Simulation summary

When one CO2 molecule in a-SiOC (9 at.% C, H-free, Si42C10O64 supercell) (at the migration bottleneck of one glass model, inside a ring with 7 Si and 7 O members, centred 2.27 Å from the nearest atom before gas insertion, tightest contact 2.43 Å from guest C to host O) is calculated with r2SCAN+rVV10 (remark: the glass is a bond-switching model; for the intact gas, which may also react with the glass), the hop length is 2.9 Å, the maximum net host-atom displacement Δr_max for the jump is 0.2 Å, the energy barrier for that single jump from its higher-energy side at coarser settings is 0.32 eV and the barrier height of that single hop above the lower of its two minima, at coarser numerical settings is 0.48 eV.

We ran r2SCAN+rVV10 on one H2O molecule in FSG (SiOF) with 7 at.% F (modeled as Si36F8O68) (at the migration bottleneck of one glass model, inside a ring with 8 Si and 8 O members, centred 2.32 Å from the nearest atom before gas insertion, tightest contact 1.85 Å from guest H to host O) (remark: the glass is a bond-switching model) and found that its hop length is 3.3 Å, its maximum net host-atom displacement Δr_max for the jump is 0.2 Å, its energy barrier for that single jump from its higher-energy side at coarser settings is 0.13 eV and its barrier height of that single hop above the lower of its two minima, at coarser numerical settings is 0.26 eV.

We ran r2SCAN+rVV10 on one HF molecule in porous organosilicate glass (SiCOH) with a CH3:Si ratio of 2:3 (Si27C18O45H54 model) (diffusion bottleneck in a single cell, its center 2.25 Å from the closest atom of the guest-free glass, closest contact d(F–H) = 2.40 Å) (remark: the glass is a bond-switching model; the top is approximate, as no saddle converged) and found that its hop length is 3.7 Å, its maximum net host-atom displacement Δr_max for the jump is 0.7 Å, its energy barrier for that single jump from its higher-energy side at coarser settings is 0.20 eV and its barrier height of that single hop above the lower of its two minima, at coarser numerical settings is 0.26 eV.

When one H2 molecule in amorphous SiO2 structure of typical density obtained via bond-switching moves (at the migration bottleneck of one glass model, inside a ring with 8 Si and 8 O members, centred 2.12 Å from the nearest atom before gas insertion, tightest contact 2.41 Å from guest H to host O) is calculated with r2SCAN+rVV10 (remark: the glass is a bond-switching model), the hop length is 6.4 Å, the maximum net host-atom displacement Δr_max for the jump is 0.0 Å, the energy barrier for that single jump from its higher-energy side at coarser settings is 0.41 eV and the barrier height of that single hop above the lower of its two minima, at coarser numerical settings is 0.41 eV.

When one H2 molecule in amorphous-phase GeS2 (diffusion bottleneck in a single cell, its center 2.47 Å from the closest atom of the guest-free glass, closest contact d(H–S) = 2.48 Å) is calculated with r2SCAN+rVV10 (remark: a learned potential made the glass), the hop length is 4.2 Å, the maximum net host-atom displacement Δr_max for the jump is 0.2 Å, the energy barrier for that single jump from its higher-energy side at coarser settings is 0.22 eV and the barrier height of that single hop above the lower of its two minima, at coarser numerical settings is 0.26 eV.

When one HF molecule in Si36N22C28H54 model of a-SiCN:H at 39 at% H (bottleneck of one cell, d(center–nearest atom) = 2.02 Å in the unperturbed host, guest–host d_min = 1.86 Å for H···H) is calculated with r2SCAN+rVV10 (remark: the glass is a bond-switching model; for the intact gas, which may also react with the glass; a lower path may be missing), the hop length is 3.1 Å, the maximum net host-atom displacement Δr_max for the jump is 0.4 Å, the energy barrier for that single jump from its higher-energy side at coarser settings is 0.06 eV and the barrier height of that single hop above the lower of its two minima, at coarser numerical settings is 0.23 eV.

When one Kr atom in carbon-doped oxide (SiCOH) with one CH3 for every three Si (amorphous Si30C10O55H30 model) (at the bottleneck of one cell, in a ring of 11 Si and 11 O atoms, centered 1.21 Å from the nearest atom of the unperturbed glass, shortest contact Kr–H 2.64 Å) is calculated with r2SCAN+rVV10 (remark: the glass is a bond-switching model), the hop length is 7.6 Å, the maximum net host-atom displacement Δr_max for the jump is 2.3 Å, the energy barrier for that single jump from its higher-energy side at coarser settings is 0.29 eV and the barrier height of that single hop above the lower of its two minima, at coarser numerical settings is 1.04 eV.

When one He atom in Si46N32C26H28 model of a-SiCN:H at 21 at% H (in the ring of 9 Si, 5 C and 4 N atoms forming one cell's bottleneck, centered 1.21 Å from the closest atom of the undeformed glass, with a closest contact of 1.74 Å between He and H) is calculated with r2SCAN+rVV10 (remark: the glass is a bond-switching model; bonds of the glass change), the hop length is 7.5 Å, the maximum net host-atom displacement Δr_max for the jump is 0.1 Å, the energy barrier for that single jump from its higher-energy side at coarser settings is 1.07 eV and the barrier height of that single hop above the lower of its two minima, at coarser numerical settings is 1.17 eV.

We ran r2SCAN+rVV10 on one triplet O2 molecule in hydrogenated amorphous carbon (a-C:H, 36 at.% H, C96H54 cell) (diffusion bottleneck in a single cell, its center 1.8 Å from the closest atom of the guest-free glass, closest contact d(O–H) = 1.86 Å) (remark: the glass is a bond-switching model; the search can miss sites where the gas takes an electron or reacts; another electronic state may be lower; a lower path may be missing) and found that its hop length is 4.9 Å, its maximum net host-atom displacement Δr_max for the jump is 0.7 Å, its energy barrier for that single jump from its higher-energy side at coarser settings is 0.67 eV and its barrier height of that single hop above the lower of its two minima, at coarser numerical settings is 0.70 eV.

When one N2 molecule in amorphous-phase Si2N2O (at one cell's bottleneck, in a ring of 6 Si, 5 N and 1 O atoms, centred 1.83 Å from the nearest atom of the undisturbed glass, closest contact N to N 2.33 Å) is calculated with r2SCAN+rVV10 (remark: a learned potential made the glass; for the intact gas, which may also react with the glass), the hop length is 5.2 Å, the maximum net host-atom displacement Δr_max for the jump is 0.6 Å, the energy barrier for that single jump from its higher-energy side at coarser settings is 0.52 eV and the barrier height of that single hop above the lower of its two minima, at coarser numerical settings is 3.13 eV.

We ran r2SCAN+rVV10 on one H2O molecule in amorphous SiO2 with one OH group to six Si (modelled as Si36O75H6) (at one cell's bottleneck, in a ring of 7 Si and 7 O atoms, centred 1.8 Å from the nearest atom of the undisturbed glass, closest contact H to O 1.76 Å) (remark: the glass is a bond-switching model; a lower path may be missing) and found that its hop length is 4.0 Å, its maximum net host-atom displacement Δr_max for the jump is 0.4 Å, its energy barrier for that single jump from its higher-energy side at coarser settings is 0.60 eV and its barrier height of that single hop above the lower of its two minima, at coarser numerical settings is 0.68 eV.

We ran r2SCAN+rVV10 on one HCl molecule in phosphosilicate glass with one P to eight Si (modelled as Si32P4O74) (at one cell's bottleneck, in a ring of 8 Si, 2 P and 10 O atoms, centred 2.03 Å from the nearest atom of the undisturbed glass, closest contact H to O 1.36 Å) (remark: the glass is a bond-switching model; for the intact gas, which may also react with the glass) and found that its hop length is 4.9 Å, its maximum net host-atom displacement Δr_max for the jump is 0.8 Å, its energy barrier for that single jump from its higher-energy side at coarser settings is 0.70 eV and its barrier height of that single hop above the lower of its two minima, at coarser numerical settings is 1.10 eV.

We ran r2SCAN+rVV10 on one He atom in trigonally bonded (sp²) a-BN (at the migration bottleneck of one glass model, inside a ring with 7 B and 7 N members, centred 2.01 Å from the nearest atom before gas insertion, tightest contact 2.16 Å from guest He to host N) (remark: the glass is a bond-switching model) and found that its hop length is 7.5 Å, its maximum net host-atom displacement Δr_max for the jump is 0.1 Å, its energy barrier for that single jump from its higher-energy side at coarser settings is 0.56 eV and its barrier height of that single hop above the lower of its two minima, at coarser numerical settings is 1.12 eV.

We ran r2SCAN+rVV10 on one Ar atom in amorphous-phase Al2SiO5 (at the migration bottleneck of one glass model, inside a ring with 5 Al and 5 O members, centred 1.04 Å from the nearest atom before gas insertion, tightest contact 2.46 Å from guest Ar to host O) (remark: a learned potential made the glass; bonds of the glass change) and found that its hop length is 6.3 Å, its maximum net host-atom displacement Δr_max for the jump is 0.5 Å, its energy barrier for that single jump from its higher-energy side at coarser settings is 1.56 eV and its barrier height of that single hop above the lower of its two minima, at coarser numerical settings is 2.14 eV.

When one NH3 molecule in amorphous-phase Si4O5N2 (at one cell's bottleneck, in a ring of 7 Si, 2 N and 5 O atoms, centred 1.79 Å from the nearest atom of the undisturbed glass, closest contact N to Si 1.80 Å) is calculated with r2SCAN+rVV10 (remark: a learned potential made the glass; bonds of the glass change), the hop length is 2.2 Å, the maximum net host-atom displacement Δr_max for the jump is 1.1 Å, the energy barrier for that single jump from its higher-energy side at coarser settings is 0.76 eV and the barrier height of that single hop above the lower of its two minima, at coarser numerical settings is 0.86 eV.

When one H2O molecule in amorphous SiOₓ with x = 1.75 (modelled as Si40O70) (at one cell's bottleneck, in a ring of 7 Si and 5 O atoms, centred 1.97 Å from the nearest atom of the undisturbed glass, closest contact H to O 2.16 Å) is calculated with r2SCAN+rVV10 (remark: the glass is a bond-switching model), the hop length is 4.5 Å, the maximum net host-atom displacement Δr_max for the jump is 0.5 Å, the energy barrier for that single jump from its higher-energy side at coarser settings is 0.70 eV and the barrier height of that single hop above the lower of its two minima, at coarser numerical settings is 1.02 eV.

When one Ne atom in amorphous-phase Al2O3 (at the migration bottleneck of one glass model, inside a ring with 4 Al and 4 O members, centred 1.62 Å from the nearest atom before gas insertion, tightest contact 2.19 Å from guest Ne to host O) is calculated with r2SCAN+rVV10 (remark: a learned potential made the glass; bonds of the glass change), the hop length is 4.7 Å, the maximum net host-atom displacement Δr_max for the jump is 0.6 Å, the energy barrier for that single jump from its higher-energy side at coarser settings is 1.45 eV and the barrier height of that single hop above the lower of its two minima, at coarser numerical settings is 1.67 eV.

When one H2O molecule in borophosphosilicate glass with three B and two P to 14 Si (modelled as Si28B6P4O75) (at one cell's bottleneck, in a ring of 5 Si, 1 B, 1 P and 7 O atoms, centred 2.12 Å from the nearest atom of the undisturbed glass, closest contact H to O 1.91 Å) is calculated with r2SCAN+rVV10 (remark: the glass is a bond-switching model; a lower path may be missing), the hop length is 4.3 Å, the maximum net host-atom displacement Δr_max for the jump is 0.3 Å, the energy barrier for that single jump from its higher-energy side at coarser settings is 0.41 eV and the barrier height of that single hop above the lower of its two minima, at coarser numerical settings is 0.43 eV.

We ran r2SCAN+rVV10 on one H2 molecule in Si22C22O33H66 supercell representing low-k OSG (SiCOH) with one terminal methyl per Si (bottleneck of one cell, d(center–nearest atom) = 2.13 Å in the unperturbed host, guest–host d_min = 2.26 Å for H···H) (remark: the glass is a bond-switching model) and found that its hop length is 0.8 Å, its maximum net host-atom displacement Δr_max for the jump is 3.3 Å, its energy barrier for that single jump from its higher-energy side at coarser settings is 0.17 eV and its barrier height of that single hop above the lower of its two minima, at coarser numerical settings is 0.18 eV.

When one NO molecule in OSG network (SiCOH) of composition Si₃₂C₁₆O₄₈H₃₂ whose bridging units are 25% CH₂ (at one cell's bottleneck, in a ring of 8 Si, 2 C and 6 O atoms, centred 1.35 Å from the nearest atom of the undisturbed glass, closest contact O to H 2.33 Å) is calculated with r2SCAN+rVV10 (remark: the glass is a bond-switching model; the search can miss sites where the gas takes an electron or reacts), the hop length is 5.8 Å and the maximum net host-atom displacement Δr_max for the jump is 1.1 Å.

We ran r2SCAN+rVV10 on one H2 molecule in hydrogenated amorphous silicon nitride (a-SiN:H, 20 at.% H, Si44N62H26 supercell) (at the migration bottleneck of one glass model, inside a ring with 8 Si and 8 N members, centred 1.86 Å from the nearest atom before gas insertion, tightest contact 1.91 Å from guest H to host N) (remark: the glass is a bond-switching model) and found that its hop length is 6.2 Å, its maximum net host-atom displacement Δr_max for the jump is 0.2 Å, its energy barrier for that single jump from its higher-energy side at coarser settings is 0.56 eV and its barrier height of that single hop above the lower of its two minima, at coarser numerical settings is 0.88 eV.

We ran r2SCAN+rVV10 on one CO2 molecule in amorphous SiBCN with 8% H (modelled as Si28B24N54C8H10) (at one cell's bottleneck, in a ring of 7 Si, 4 B, 1 C and 10 N atoms, centred 2.17 Å from the nearest atom of the undisturbed glass, closest contact O to H 2.05 Å) (remark: the glass is a bond-switching model; for the intact gas, which may also react with the glass) and found that its hop length is 2.7 Å, its maximum net host-atom displacement Δr_max for the jump is 1.0 Å, its energy barrier for that single jump from its higher-energy side at coarser settings is 0.23 eV and its barrier height of that single hop above the lower of its two minima, at coarser numerical settings is 1.24 eV.